crystal	space group	method	bulk modulus [GPa]
WMnAl	I4mm	HISS	229
TaNbRu	I4mm	PET-MAD-S 1.6 (machine-learned potential)	189
ScHfC2	P63/mmc	GGA-PBEsol	198
Mg2HgCd3S3Te3	P31m	GGA-PBEsol	47
Heusler FeCo2Sn	Fm-3m	PET-OMat-S (machine-learned potential)	155
PtGe2	Fm-3m	MACE-MPA-0 (machine-learned potential)	119
Mo3W5	Pmm2	PET-OMAD-S (machine-learned potential)	287
MgScPtRh	F-43m	HSE	143
SrBi2ZrO6	R-3	MACE-MPA-0 (machine-learned potential)	75
In3P2Sb	Imm2	PET-MAD-S 1.6 (machine-learned potential)	56
CoCu2In2	P3m1	PET-OMat-S (machine-learned potential)	94
Mg3HgZn2Te6	P3m1	PET-OMat-S+D3(BJ) (machine-learned potential)	40
AgZnAlTe3	Cm	GGA-PBEsol	50
LaYRhNi	Amm2	PET-OMat-S (machine-learned potential)	74
B2NP	Pmn21	GGA-PBEsol	228
Cd2Si2P3As	C2	GGA-PBEsol	79
Cd4SSe2Te	P-4m2	PET-MAD-S 1.6 (machine-learned potential)	47
BeSiAs2	Pna21	GGA-PBEsol	82
CuIn3As2S2	P-4m2	HSE	62
K3In2Br5	I4/mmm	PET-OMat-S (machine-learned potential)	15
Pb3CdSeTe3	Amm2	DFT-LDA	34
Sc4MgAg	P4/mmm	GGA-PBEsol	59
SrCo2GeP	I4mm	MACE-MPA-0 (machine-learned potential)	71
Cu3Ge	Pm-3m	PET-OMAD-S (machine-learned potential)	123
Ag2AuIn	P4/mmm	r²SCAN	101
Ag4Au4Ge	I4/mmm	MACE-MPA-0 (machine-learned potential)	94
Ta5VN6	P-6	PET-OMAD-S (machine-learned potential)	296
SnTi2CGe2	I-4m2	GGA-PBEsol	88
LaAgO	P4/nmm	SevenNet-0 (machine-learned potential)	57
Sr2NF	R-3m	r²SCAN	61
NbVFe	Imma	HSE	238
LiRhTe2	P-3m1	PET-MAD-S 1.6 (machine-learned potential)	53